We ran r2SCAN+rVV10 on WMo2Se4S2 in P3m1 and found that its avg. Bader charge (W) is 1.48 e, its avg. Bader charge (Mo) is 1.04 e, its avg. Bader charge (Se) is -0.52 e and its avg. Bader charge (S) is -0.75 e.

When Nb2V3Al in P63/mmc is calculated with r²SCAN, the rigidity modulus is 52.7 GPa, the Young's modulus (Y) is 144 GPa, the Poisson coefficient is 0.37, the ρ_calc is 6.67 g cm⁻³, the bulk modulus B is 179 GPa and the AU is 1.3.

When CaMg5Au6 in P2/m is calculated with r²SCAN, the average imaginary part of the interband relative permittivity (800–2500 nm) is 44.

When Ba3Au4Al2 in C2/m, No. 12 is calculated with r²SCAN, the D(EF) with spin-orbit interaction is 0.49 per eV per atom.